Calculated properties

Calculations on a slab model of the cubic HfO2 (111) surface (Fm-3m, free-standing, 5 cation layers) (clean slab with symmetry constraints) with r2SCAN+rVV10 (remark: this method missed its lab check; keeps its phase only while its symmetry is held) yield a bulk-referenced out-of-plane strain between cation planes 1 and 2 (labeled from the surface, two-face average) of -1.5 % and a bulk-referenced out-of-plane strain between cation planes 2 and 3 (labeled from the surface, two-face average) of 0.3 %.
With r2SCAN+rVV10, we obtain for a free-standing (-111) film of 4 cation layers cut from monoclinic (P21/c) Hf0.5Zr0.5O2 (Hf and Zr in alternate planes, bare) (remark: this method missed its lab check) a bulk-referenced out-of-plane strain between cation planes 1 and 2 (labeled from the surface, two-face average) of 0.6 % and a bulk-referenced out-of-plane strain between cation planes 2 and 3 (labeled from the surface, two-face average) of 0.2 %.